PbSn3Pt4Ti4 (P-43m, No. 215) | PBE (remark: doubtful: it includes the strain energy of another functional's geometry) | formation energy referenced to the F-43m phases of TiPtSn and TiPtPb 0.094 meV per atom